First-principles data

According to one-shot HSE06 on r2SCAN+rVV10 orbitals and geometries, a substrate-free HfO₂ film 5 cation layers thick, cut parallel to the (111) plane of the monoclinic P21/c crystal (each surface carrying 1 added HCl per 49 Å²) (remark: not checked against measurements; sensitive to the arrangement of H) has a change in ionisation energy from the bare film (from the bulk band edge, mean of both faces) of 0.76 eV.
According to one-shot HSE06 on r2SCAN+rVV10 orbitals and geometries, a substrate-free Hf₀.₅Zr₀.₅O₂ film 5 cation layers thick, cut parallel to the (111) plane of the monoclinic P21/c crystal (alternating Hf and Zr planes, 4 H₂O adsorbed per 49 Å² cell on each surface) (remark: not checked against measurements; sensitive to the arrangement of H) has a change in ionisation energy from the bare film (from the bulk band edge, mean of both faces) of -0.93 eV.
According to one-shot HSE06 on r2SCAN+rVV10 orbitals and geometries, a free-standing ZrO₂ slab (parent phase: polar orthorhombic Pca21, orientation: (111), cation layers: 5) (c as the polar axis, uptake of 1 NH₃ per surface in a 46 Å² cell) (remark: not checked against measurements; sensitive to the arrangement of H) has a change in ionisation energy from the bare film (from the bulk band edge, mean of both faces) of -1.40 eV.